Simulation summary

HISS gives Fe on Si's site in Si2N2O (Cmc21) (net spin 5 μB at charge -1 and 4 μB at charge -2) (remark: such values missed their lab check) a vertical emission energy if radiative (electron capture at charge -1) of 1.68 eV, a vertical photoionization energy (electron release from charge -2) of 3.35 eV, a vertical emission energy if radiative (hole capture at charge -2) of 4.08 eV and a vertical photoionization energy (hole release from charge -1) of 5.75 eV.
DFT (r2SCAN) gives Mn on Al's site in AuAl2 (Fm-3m) a Bader charge of Mn of 0.84 e, a magnetic moment of Mn of 4.17 μB, a relaxation volume of 2.5 Å³, a shortest Mn-Au distance of 2.66 Å and a shortest Mn-Al distance of 2.99 Å.
harmonic transition-state theory on optB88-vdW//rev-vdW-DF2 predicts that the conversion of adsorbed Hf(NH)I and adsorbed hydrogen into adsorbed Hf(NH) and adsorbed HI on Hf/N-terminated HfN(100) (remark: the same calculation in rev-vdW-DF2 missed its lab check on barriers; freeing the products takes more than this barrier; probably too high; only an estimate, as no saddle converged; a reactant or product has no intact minimum) has a log10 of the forward rate constant in s⁻¹ (200 °C, per site at unit coverages) of -20.9, a log10 of the forward rate constant in s⁻¹ (300 °C, per site at unit coverages) of -14.7 and a log10 of the forward rate constant in s⁻¹ (400 °C, per site at unit coverages) of -10.3.
rev-vdW-DF2 on r²SCAN+rVV10 geometries gives one CH4 molecule in amorphous GeSe2 (at one cell's bottleneck, centred 2.25 Å from the nearest atom of the undisturbed glass, closest contact H to Se 2.77 Å) (remark: not checked against measurements; a learned potential made the glass) a barrier to permeation (highest point of the easiest path through the glass, relative to the free gas) of 0.60 eV and a barrier to diffusion (highest point of the easiest path through the glass, relative to the lowest site) of 0.89 eV.
harmonic transition-state theory on optB88-vdW//rev-vdW-DF2 predicts that MoI$_{2}$* → MoI* + I* on the Si-terminated Mo$_{5}$Si$_{3}$(110) surface (remark: the same calculation in rev-vdW-DF2 missed its lab check on barriers; the barrier may be too low, as DFT didn't follow the whole path) has a log10 of the forward rate constant in s⁻¹ (200 °C) of -2.9, a log10 of the forward rate constant in s⁻¹ (300 °C) of -0.2, a log10 of the forward rate constant in s⁻¹ (400 °C) of 1.8 and a log10 of the backward rate constant in s⁻¹ (300 °C, per site at unit coverages) of 4.6.
rev-vdW-DF2 gives an ordered monolayer of the aminosilane C15H35NSi (O-H* + R-SiMe2(NMe2) → O-SiMe2R* + HNMe2, R = undecyl) on 4H-SiC(0001), with one OH on each top Si atom (2.44 molecules per nm², 1 per cell) (remark: this kind of calculation missed its lab check; on the hexagonally stacked one of this polytype's two terraces; such changes were mostly too negative; the uncoated slab has two close forms, which differ in work function) a change in work function on coating (the step in the vacuum level, with no band bending) of -0.23 eV.
DFT (r2SCAN) predicts that an In atom (bonded to 4 O; to 5 O without the defect; 3.90 Å from the defect) at an O vacancy (charge 0; the missing O was bonded to 1 In, 1 Ga and 2 Zn; nearest metals Ga at 1.3 Å, Zn at 1.8 Å, Zn at 1.9 Å, In at 2.4 Å and In at 3.3 Å) in amorphous In-Ga-Zn oxide (In:Ga:Zn = 2:3:1) (remark: such values missed their lab check, which had only other elements; a learned potential made the glass) has a quadrupole coupling C_Q of ¹¹⁵In of 665 MHz and a field-gradient asymmetry η of 0.19.
RPBE ΔSCF on r²SCAN+rVV10 geometries predicts that a surface Ir atom (bonded to O and 9 Ir, and to I of the adsorbate; 1.2 Å below the adsorbate-free surface's top heavy atom; one of 2 alike) beside intact adsorbed TiI4 on Ir(111) slab with a p(2×2) array of O adatoms in threefold fcc positions (¼ monolayer) (0.98 nm⁻² coverage) (remark: its lab check passed, but had no case like this; at best metastable, as a reacted form is lower; a bond of the surface opens) has a core-level Ir 4f7/2 binding energy (from the Fermi level, calibrated to one measured line) of 60.71 eV and a core-level Ir 4f7/2 binding-energy shift (relative to the substrate's own line) of -0.10 eV.
DFT (r2SCAN) predicts that an O atom (bonded to 4 Ga; 2.90 Å from the defect) at an O vacancy (charge 0; the missing O was bonded to 3 Ga; nearest metals Ga at 1.5 Å, Ga at 1.6 Å, Ga at 2.8 Å, Ga at 3.1 Å and Ga at 3.7 Å) in Ga-Zn-O in the amorphous phase (Ga:Zn at. ratio 5:1) (remark: such values missed their lab check; a learned potential made the glass) has a quadrupole coupling C_Q of ¹⁷O of 2.41 MHz and a field-gradient asymmetry η of 0.82.
PBEsol on r²SCAN geometries predicts that one impact of a neutral 25 eV Kr atom on (100)-oriented Si slab with a 2×1 reconstruction and every dimer atom singly terminated by Br (impinging normally, impact parameters 0.93 Å (Br, 2.1 Å above the top) and 0.70 Å (Si, at the top), slab 0 K, at the peak-force instant for the projectile) (remark: not checked against measurements; one trajectory, not a mean) has a potential energy (relative to the slab at rest and the projectile far away) of 9.97 eV.
B3LYP-D4/C-PCM predicts that the first intermediate in the aqueous oxidation of the Si-H bond of SiF3-H by H2O2 with F⁻ (3 further explicit waters, etchant at 1 mol/L, its parts already together, multistep oxidation; at this point: adduct) has a Si-H distance (bond to the leaving group) of 1.470 Å, a Si-O distance (new bond) of 1.719 Å and an angle between the new bond and the bond to the leaving group of 124 degrees.
PBE0-D3(BJ)/SMD//B3LYP-D4 gives aqueous Mo–N bond scission via acid hydrolysis with H$_{3}$O⁺ in a MoO$_{2}$(OH)-NHMoO$_{2}$OH cluster representing the oxidized surface of molybdenum nitride (hydrolysis in 1 M etchant with 3 extra explicit solvent waters) (remark: this method missed its lab check; the metal has fewer neighbors than in many solids, so may react far more easily than its film; the metal may hold too few waters; ωB97M-V's barriers on metals are below measured ones; forms with a further bridge, which can be much lower, were left out) a Gibbs energy barrier at 25 °C (largest rise from the reactants or any minimum reached first) of 38.4 kJ/mol and a log10 of the Eyring rate per bond in s⁻¹ (25 °C, 1 mol/L of etchant) of 6.1.